Calculated properties

| Crystal | Symmetry | System | Method | Remark | Surface formation energy [J/m²] |
|---|---|---|---|---|---|
| FrCdP(101) | P4/nmm, No. 129 | 8.0 Å thin film | PBEsol | - | 0.42 |
| MgScS2(10-10) | R-3m, No. 166 | 10.4 Å thin film | HSE06 | doubtful: it includes the strain energy of another functional's geometry | 0.81 |
| ZrRu2Si2(100) | I4/mmm, No. 139 | 4.1 Å thin film | MACE-MPA-0 (machine-learned potential) | - | 1.94 |
| FeCr2S4(010) | C2/m, No. 12 | 7.8 Å thin film | PBEsol | doubtful | 1.00 |
| Ag2SnS2Te | Cmc21 | (100) surface, 12.3 Å film | r²SCAN+rVV10+SOC | doubtful: it includes the strain energy of another functional's geometry | 0.30 |
| Ir2Sn3(010) | C2/c, No. 15 | 12.0 Å thin film | PET-OMAD-S (machine-learned potential) | - | 1.17 |
| VCr8(100) | I4/mmm, No. 139 | 12.7 Å thin film | r²SCAN+rVV10 | doubtful: it includes the strain energy of another functional's geometry | 4.44 |
| Rb4GaI5(100) | I4, No. 79 | 11.2 Å thin film | SevenNet-0+D3(BJ) (machine-learned potential) | - | 0.19 |
| Cu5Sb | C2/m | (010) surface, 5.6 Å film | PBEsol | - | 1.26 |
| InGa2BAs4(11-20) | R3m, No. 160 | 7.8 Å thin film | r2SCAN | - | 0.42 |
| SrAg2Te2(10-11) | P-3m1, No. 164 | 14.2 Å thin film | r2SCAN | - | 0.22 |
| Sc2AgGa(110) | P4/mmm, No. 123 | 4.7 Å thin film | PBEsol | - | 1.34 |
| ordered MgSe0.5Te0.5(11-20) | R3m, No. 160 | 10.9 Å thin film | PET-OMat-S (machine-learned potential) | - | 0.33 |
| La2Cu2Ga(100) | Immm, No. 71 | 6.4 Å thin film | r2SCAN | - | 1.00 |
| Sc2Ta3C4(001) | C2/m, No. 12 | 20.6 Å thin film | r²SCAN+SOC | doubtful: it includes the strain energy of another functional's geometry | 1.76 |
| Hf5C4N(001) | I4/m, No. 87 | 4.6 Å thin film | HSE06 | doubtful: it includes the strain energy of another functional's geometry | 1.96 |